DFT results

[HSE06 on r2SCAN geometries] cubic indium phosphide in F-43m, glide on (111) with slip vector 1/6[11-2], glide-set slip next to an existing ISF, twinning path (remark: not checked against measurements): unstable stacking fault energy (relaxed only along the normal, relative to the perfect crystal) = 1119 mJ/m², fault energy after the whole slip (relaxed only along the normal, relative to the perfect crystal) = 18.7 mJ/m²
[RPBE on r2SCAN geometries] Mo in Im-3m, slip by 1/2[1-11] on (110), under 2% compressive biaxial strain in the plane (remark: not checked against measurements): unstable stacking fault energy (relaxed only along the normal) = 1310 mJ/m²
[HSE06 on r2SCAN geometries] cubic aluminum arsenide in F-43m, glide on (111) with slip vector 1/2[1-10], shuffle-set slip, 2×10²⁰ valence-band holes per cubic centimeter (remark: not checked against measurements): unstable stacking fault energy (also relaxed sideways) = 1112 mJ/m²
[PBEsol on r2SCAN geometries] cubic indium antimonide in F-43m, glide on (111) with slip vector 1/2[1-10], cut through the narrowly spaced double layer, i.e. the glide set (remark: not checked against measurements): unstable stacking fault energy (also relaxed sideways) = 887 mJ/m²
[PBEsol on r2SCAN geometries] cubic silicon in Fd-3m, glide on (111) with slip vector 1/2[1-10], shuffle set, normal strain of +3% (positive = tensile), energies as enthalpies at that constant normal stress (remark: not checked against measurements): unstable stacking fault energy (relaxed only along the normal) = 1528 mJ/m²
[LDA on r2SCAN geometries] BeSe in F-43m, slip by 1/2[1-10] on (111), in the shuffle set (remark: not checked against measurements): unstable stacking fault energy (also relaxed sideways) = 1264 mJ/m²
[DFT-r2SCAN] hexagonal zinc in P63/mmc, glide on (0001) with slip vector 1/3[2-1-10] (remark: not checked against measurements): unstable stacking fault energy (relaxed only along the normal) = 274 mJ/m², fraction of the slip at the energy's maximum (relaxed only along the normal) = 0.5, greatest restoring stress (relaxed only along the normal) = 3.89 GPa
[LDA on r2SCAN geometries] NbC in Fm-3m, slip by 1/2[1-10] on (110) (remark: not checked against measurements): unstable stacking fault energy (relaxed only along the normal) = 1772 mJ/m²
[LDA on r2SCAN geometries] cubic NiGa in Pm-3m, shear displacement by [001] across the (110) plane (remark: not checked against measurements): unstable stacking fault energy (relaxed only along the normal) = 749 mJ/m²
[PBEsol on r2SCAN geometries] cubic tantalum in Im-3m, glide on (110) with slip vector 1/2[1-11], εxx = εyy = −2%, with x and y in the plane (remark: not checked against measurements): unstable stacking fault energy (relaxed only along the normal) = 744 mJ/m²
[PBEsol on r2SCAN geometries] cubic lead selenide in Fm-3m, glide on (111) with slip vector 1/6[-1-12] (remark: not checked against measurements; the crystal is soft or unstable, so it depends on the cell's height): unstable stacking fault energy (relaxed only along the normal) = 332 mJ/m², fault energy after the whole slip (relaxed only along the normal) = 290 mJ/m²
[LDA on r2SCAN geometries] Ni2Si in Pnma, slip by [010] on (001), between atomic planes 0.61 Å apart, axes b < a < c (remark: not checked against measurements): unstable stacking fault energy (also relaxed sideways) = 1810 mJ/m²
[DFT-r2SCAN] cubic aluminum antimonide in F-43m, glide on (110) with slip vector 1/2[1-10] (remark: not checked against measurements): unstable stacking fault energy (also relaxed sideways) = 1184 mJ/m², fraction of the slip at the energy's maximum (also relaxed sideways) = 0.5
[PBEsol on r2SCAN geometries] cubic ruthenium monosilicide in Pm-3m, shear displacement by [001] across the (110) plane (remark: not checked against measurements): unstable stacking fault energy (relaxed only along the normal) = 1400 mJ/m²
[HSE06 on r2SCAN geometries] cubic zinc sulfide in F-43m, glide on (111) with slip vector 1/6[11-2], cut through the narrowly spaced double layer, i.e. the glide set (remark: not checked against measurements): unstable stacking fault energy (relaxed only along the normal) = 769 mJ/m², fault energy after the whole slip (relaxed only along the normal) = 4.8 mJ/m²
[DFT-r2SCAN] Os in P63/mmc, slip by 1/3[-12-10] on (10-10), under 2% compressive biaxial strain in the plane (remark: not checked against measurements): unstable stacking fault energy (also relaxed sideways) = 1358 mJ/m², fraction of the slip at the energy's maximum (also relaxed sideways) = 0.34
[LDA on r2SCAN geometries] InN in P63mc, slip by 1/3[-12-10] on (10-10), between atomic planes 2.03 Å apart, under 2% tensile biaxial strain in the plane (remark: not checked against measurements): unstable stacking fault energy (relaxed only along the normal) = 1640 mJ/m²
[HSE06 on r2SCAN geometries] BN in P63mc, slip by [0001] on (10-10), between atomic planes 1.47 Å apart (remark: not checked against measurements; the true top may lie between two points; the crystal came apart on this path, so it's no barrier to slip): unstable stacking fault energy (relaxed only along the normal) = 8657 mJ/m²
[DFT-r2SCAN] hexagonal aluminum nitride in P63mc, glide on (0001) with slip vector 1/3[1-100], glide set, p-type, free carriers 2×10²⁰ /cm³ (remark: not checked against measurements): unstable stacking fault energy (relaxed only along the normal) = 2387 mJ/m², fraction of the slip at the energy's maximum (relaxed only along the normal) = 0.5, greatest restoring stress (relaxed only along the normal) = 41.17 GPa, fault energy after the whole slip (relaxed only along the normal) = 208 mJ/m²
[HSE06 on r2SCAN geometries] hexagonal gallium arsenide in P63mc, glide on (10-10) with slip vector 1/3[-12-10], glide plane in the 2.31 Å interlayer gap (remark: not checked against measurements): unstable stacking fault energy (relaxed only along the normal) = 1281 mJ/m²
[RPBE on r2SCAN geometries] orthorhombic copper germanide in Pmmn, shear displacement by [001] across the (010) plane, 2.08 Å separation of the atomic planes across the slip cut, lattice constants a > c > b (remark: not checked against measurements): unstable stacking fault energy (relaxed only along the normal) = 736 mJ/m²
[PBEsol on r2SCAN geometries] ZrB2 in P6/mmm, slip by 1/3[2-1-10] on (01-11), between atomic planes 1.45 Å apart (remark: not checked against measurements): unstable stacking fault energy (also relaxed sideways) = 3198 mJ/m²
[LDA on r2SCAN geometries] cubic indium arsenide in F-43m, glide on (111) with slip vector 1/2[1-10], shuffle-set slip, in-plane biaxial strain of −2% (negative = compressive) (remark: not checked against measurements): unstable stacking fault energy (also relaxed sideways) = 626 mJ/m²
[HSE06 on r2SCAN geometries] GaP in F-43m, slip by 1/6[11-2] on (111), in the glide set, under 3% tensile strain along the plane's normal, counting the work against that constant stress (remark: not checked against measurements): unstable stacking fault energy (relaxed only along the normal) = 1331 mJ/m², fault energy after the whole slip (relaxed only along the normal) = 23.7 mJ/m²
[DFT-r2SCAN] Ge in Fd-3m, slip by 1/2[1-10] on (111), in the shuffle set, under 2% tensile biaxial strain in the plane (remark: not checked against measurements): unstable stacking fault energy (also relaxed sideways) = 1470 mJ/m², fraction of the slip at the energy's maximum (also relaxed sideways) = 0.5
[DFT-r2SCAN] NiAl in Pm-3m, slip by 1/2[1-11] on (110), under 2% compressive biaxial strain in the plane (remark: not checked against measurements): unstable stacking fault energy (also relaxed sideways) = 822 mJ/m², fraction of the slip at the energy's maximum (also relaxed sideways) = 0.47
[RPBE on r2SCAN geometries] cubic iron monoaluminide in Pm-3m, shear displacement by [001] across the (110) plane (remark: not checked against measurements; the true top may lie between two points): unstable stacking fault energy (also relaxed sideways) = 743 mJ/m²
[PBEsol on r2SCAN geometries] hexagonal ruthenium in P63/mmc, glide on (0001) with slip vector 1/3[1-100] (remark: not checked against measurements): unstable stacking fault energy (relaxed only along the normal) = 1048 mJ/m², fault energy after the whole slip (relaxed only along the normal) = 664 mJ/m²
[PBEsol on r2SCAN geometries] hexagonal titanium in P63/mmc, glide on (0001) with slip vector 1/3[1-100], 2% biaxial tensile strain in the plane (remark: not checked against measurements): unstable stacking fault energy (relaxed only along the normal) = 431 mJ/m², fault energy after the whole slip (relaxed only along the normal) = 343 mJ/m²
[PBEsol on r2SCAN geometries] cubic beryllium telluride in F-43m, glide on (111) with slip vector 1/2[1-10], shuffle set (remark: not checked against measurements): unstable stacking fault energy (relaxed only along the normal) = 1123 mJ/m²
[PBEsol on r2SCAN geometries] ZnO in P63mc, slip by [0001] on (10-10), between atomic planes 1.87 Å apart (remark: not checked against measurements; a relaxation didn't converge; the crystal came apart on this path, so it's no barrier to slip): unstable stacking fault energy (relaxed only along the normal) = 2399 mJ/m²
[PBEsol on r2SCAN geometries] rhombohedral gallium oxide in R-3c, glide on (0001) with slip vector 1/3[11-20], glide plane in the 0.59 Å interlayer gap (remark: not checked against measurements): unstable stacking fault energy (relaxed only along the normal) = 2434 mJ/m²